Calculated properties

PbTe in P6₃/mmc, temperature: 600, bands: hse06; Boltzmann transport with scattering in proportion to the density of states (r2SCAN's bands fitted to HSE06's, with spin-orbit coupling); Seebeck coefficient without doping at 600 K, with scattering in proportion to the density of states: -71 μV/K